Within r²SCAN, the point defect H_O (3-fold site) in Ge2 Mg1 O6 Zn1 (R3) (site fraction 1/24) is found to have a lattice constant a of 4.986 Å, a lattice constant c of 13.79 Å, a mean distance from the doped site to its 3 nearest neighbours of 2.026 Å and a change in volume per atom of 1.216 %.
ordered Sc0.75In0.25N (P4/mmm) was studied in GGA-PBEsol, where its lattice constant a equals 3.191 Å and its lattice constant c equals 9.088 Å.
As2 Fe1 K1 Mn1 (Cmme) was studied in GGA-PBEsol, where its lattice constant a equals 5.166 Å, its lattice constant b equals 14.29 Å, its lattice constant c equals 5.178 Å, its density equals 5.209 g/cm³, its mean distance to the nearest neighbour equals 2.540 Å and its shortest distance between two atoms equals 2.340 Å.
Within r²SCAN, L12 CoNi3 (Pm-3m) is found to have a lattice constant a of 3.485 Å.
The point defect Pb_Ga in As1 Ga1 In1 Sb1 (P3m1) (site fraction 1/9) was studied in GGA-PBEsol, where its lattice constant a equals 4.336 Å, its lattice constant c equals 7.153 Å, its mean distance from the doped site to its 4 nearest neighbours equals 2.883 Å and its change in volume per atom equals 2.027 %.
Within GGA-PBEsol, Nb2 Se8 Ti1 V1 (C2/m) is found to have a lattice constant a of 11.20 Å, a lattice constant b of 6.820 Å, a lattice constant c of 6.402 Å, a density of 6.224 g/cm³, a mean distance to the nearest neighbour of 2.503 Å and a β of the conventional cell of 90.62 °.
Within GGA-PBEsol, Cd2 Te3 Zn1 (Imm2) is found to have a lattice constant a of 4.478 Å, a lattice constant b of 13.46 Å, a lattice constant c of 6.367 Å, a density of 5.823 g/cm³, a mean distance to the nearest neighbour of 2.691 Å and a shortest distance between two atoms of 2.628 Å.
The point defect La_Zr (4-fold site) in Hf1 O8 Ti1 Zr2 (I-4) (site fraction 1/8) was studied in GGA-PBEsol, where its lattice constant a equals 5.056 Å, its lattice constant c equals 10.42 Å, its mean distance from the doped site to its 4 nearest neighbours equals 2.343 Å and its change in volume per atom equals 2.438 %.
Within PBE+D3(BJ), As2 Sb2 Se3 Te3 (Cm) is found to have a lattice constant a of 6.970 Å, a lattice constant b of 4.026 Å, a lattice constant c of 19.11 Å, a density of 6.322 g/cm³, a mean distance to the nearest neighbour of 2.840 Å and a mean distance from As to its 6 nearest neighbours of 2.792 Å.
Within r²SCAN, the point defect W_Ta in Pb1 Se2 Ta1 (P-6m2) (11.1% W doping) is found to have a lattice constant a of 3.458 Å, a lattice constant c of 9.425 Å, a mean distance from the doped site to its 6 nearest neighbours of 2.560 Å and a change in volume per atom of -0.312 %.
Within r²SCAN, Ag substituting for Ni (next to 2 Al, 6 Ni and 6 Si) in CoNi4Al2Si3 (Amm2) (25% Ag) is found to have a lattice constant a of 2.724 Å, a lattice constant b of 3.955 Å, a lattice constant c of 23.54 Å, a mean distance from the doped site to its 14 nearest neighbours of 3.093 Å and a change in volume per atom of 15.09 %.
cadmium tin diphosphide (CdSnP2) (R3m) was studied in GGA-PBEsol, where its lattice constant a equals 4.167 Å and its lattice constant c equals 20.21 Å.
Within GGA-PBE, the point defect Mg_Bi in a sheet of Bi1 Sb1 Se1 Te2 (site fraction 1/4) is found to have a lattice constant a of 4.241 Å, a lattice constant b of 7.403 Å, a height between the outermost atoms of 7.213 Å, a mean distance from the doped site to its 6 nearest neighbours of 2.909 Å and a change in area per atom of -1.421 %.
Within r²SCAN, tetratantalum hafnium pentacarbide (HfTa4C5) (R-3m) is found to have a lattice constant a of 3.180 Å and a lattice constant c of 38.87 Å.
Within GGA-PBEsol, Cd substituting for Al (next to 10 Al and 2 Ni) in NiAl3 (Cmmm) (1 in 24) is found to have a lattice constant a of 5.218 Å, a lattice constant b of 7.540 Å, a lattice constant c of 2.861 Å, a mean distance from the doped site to its 12 nearest neighbours of 2.768 Å and a change in volume per atom of 1.325 %.
A (010) slab of As1 Cd1 (~8 Å thick) was studied in GGA-PBEsol, where its lattice constant a equals 5.951 Å, its lattice constant b equals 8.003 Å, its mean distance to the nearest neighbour equals 2.551 Å and its height between the outermost atoms equals 5.486 Å.